First-principles data

* tetragonal Rh3Pt5 (#119): PBEsol volume per atom 14.4 Å³ per atom